wurtzite gallium mononitride (P6_3mc, hexagonal), sulfur-on-nitrogen substitution neighboring a lithium-on-gallium substitution, charge 0, spin 1/2, about Cs symmetry, nucleus: Ga with 4 N at 1.93 to 1.94 Å, 1.94 Å from the atom with the most spin, mean of 2 alike / HSE06 / quadrupole coupling eQVzz/h of ⁶⁹Ga: 11.5 MHz / field-gradient asymmetry η: 0.70 / net spin on the atom (in its Voronoi cell): -0.007 electrons / net s spin on the atom (in its PAW sphere): -0.006 electrons / net p spin on the atom (in its PAW sphere): -0.011 electrons / net d spin on the atom (in its PAW sphere): 0.009 electrons
β-gallia, gallium vacancy neighboring an indium-on-gallium substitution, charge -2, spin 1/2, on the Ga site with 4 O at a mean 1.84 Å and the Ga site with 6 O at a mean 2.00 Å, about Cs symmetry, nucleus: Ga with 6 O at 1.93 to 2.06 Å, part of the defect, 3.59 Å from the atom with the most spin / PBEsol on HSE06 geometries / quadrupole coupling eQVzz/h of ⁶⁹Ga: 9.64 MHz / net spin on the atom (in its Voronoi cell): -0.001 electrons